Computed values

copper oxide Cu3O (space group #162) by r2SCAN => volume 10.7 Å^3/atom
barium hafnium tantalum oxide Ba2HfTaO6 (space group #225) by SevenNet-0 (machine-learned potential) => lowest Γ-point phonon frequency excluding acoustic modes (imaginary reported as negative) 94.43 cm⁻¹
Ti2AgPdGa2 (space group P-6m2) by TM => E_form -0.44 eV per atom
scandium indium nitride Sc2InN3 (space group #164) by r²SCAN0 => volume 11.7 Å^3/atom
rubidium magnesium scandium chloride RbMgScCl6 (space group #149) by HSE06 => theoretical lowest direct bandgap 5.803 eV
Ga2Al2S2TeSe3 (space group #1) by r2SCAN => E_form -0.84 eV per atom
InAl2BN4 (space group P-42m), at 10 GPa by PBEsol (remark: without LO-TO splitting) => highest optical phonon frequency at Γ 767 cm⁻¹
Al4P2AsSb (space group #25), at a pressure of 0.5 GPa by PBE0-1/3 => theoretical VBM–CBM gap 2.21 eV
La2Pd2PBiO2 (space group #99), at a pressure of 2.5 GPa by r2SCAN => lowest Γ-point phonon frequency excluding acoustic modes (imaginary reported as negative) 48.06 cm⁻¹
CuIr3 (space group Cmmm) by HSE06 => K_0 318 GPa
fcc Ir (space group Fm-3m), -0.75% uniaxial strain along [111] by MGGAC => theoretical VBM–CBM gap 0.00 eV [experiment: unstrained Ir (fcc, Fm-3m): band gap = 0 eV (a metal, no gap)]
pyrite-type platinic oxide by HSE06 => volume 9.7 Å^3/atom
niobium titanium molybdenum sulfide NbTiMoS6 (space group #156) by rVV10 => elastic tensor component C33 51.41 GPa, elastic tensor component C44 9.61 GPa, Poisson's ratio (Voigt–Reuss–Hill average) 0.279
ZrCuIn (space group F-43m) by HSE06 => volume 19.9 Å^3/atom
Sn2SSe2Te (space group P3m1) by HSE06+D3(BJ) => E_form -0.37 eV per atom
magnesium cadmium selenide MgCd3Se4 (space group #160) by PBEsol (remark: doubtful) => average high-frequency dielectric constant 6.963, static refractive index n(0) averaged over directions 2.639
LiFeZrSnO6 (space group #146) by PBEsol (remark: not the ground state) => effective mass of electrons 2.83 m₀
intermetallic AgAu2Cu5 (space group #65) by PET-MAD-S 1.6 (machine-learned potential) => volume 13.8 Å^3/atom
intermetallic YSc2Pt6Pd3 (space group #12) by PBEsol => v_L (polycrystal) 4.590 km/s, polycrystalline shear wave velocity 2.389 km/s, Debye temperature from elastic constants 316.8 K
strontium iridium gallium silicide Sr2Ir2GaSi (space group #99) by PET-OMAD-S (machine-learned potential) => elastic tensor component C44 23.86 GPa, Poisson's ratio (Voigt–Reuss–Hill average) 0.152, v_L (polycrystal) 3.068 km/s, polycrystalline shear wave velocity 1.966 km/s, Debye temperature from elastic constants 227.0 K
SnCd5S2Te4 (space group Cm) by r2SCAN => theoretical VBM–CBM gap 0.00 eV
In4AlGaP2As4 (space group Cm), -0.75% biaxial strain in the (001) plane by r2SCAN (remark: without LO-TO splitting) => highest optical phonon frequency at Γ 361 cm⁻¹
scandium zirconium magnesium nitride ScZr2MgN (space group #123) by PBEsol => E_form -0.84 eV per atom
PbGe3Si (space group #44) by SOGGA => DOS near E_F (about ±0.2 eV) 0.108 states/eV per atom
Hg2Mg3ZnS4Se2 (space group #6) by rev-vdW-DF2+U (remark: doubtful: it includes the strain energy of another functional's geometry) => excess enthalpy over a mechanical mixture of R3m HgZn2S2Se and R3m HgMg2S2Se 5.620 meV/atom
GeSi5 (space group #44), +1% uniaxial deformation along [001] by Tersoff (force field) => volume 20.5 Å^3/atom
Cs2Na2MgZnO4 (space group #5) by r²SCAN-L (remark: doubtful) => hole effective mass m_h* harmonically averaged over directions 2.167 m₀
RbLuRuH6 (space group F-43m) by vdW-DF2 => volume 12.1 Å^3/atom
Sr2SbCl (space group R-3m) by PBEsol => elastic tensor component C13 17.92 GPa, elastic tensor component C33 25.61 GPa, elastic tensor component C44 17.54 GPa, Poisson's ratio (Voigt–Reuss–Hill average) 0.270, v_L (polycrystal) 3.222 km/s, polycrystalline shear wave velocity 1.809 km/s
calcium titanium trioxide (space group #148) by WC => theoretical VBM–CBM gap 3.70 eV [experiment: CaTiO3 (Pnma): band gap = 3.4 eV (ceramic, approximate)]
sodium cadmium tin bromide Na2CdSnBr6 (space group #146) by HSE06 => theoretical lowest direct bandgap 3.344 eV
Cu3Au-type NbIr3, +1.5% isotropic strain within the (001) plane by SevenNet-l3i5 (machine-learned potential) => E_strained − E_unstrained 7.373 meV/atom, avg. in-plane stress (+ = tension) 4.995 GPa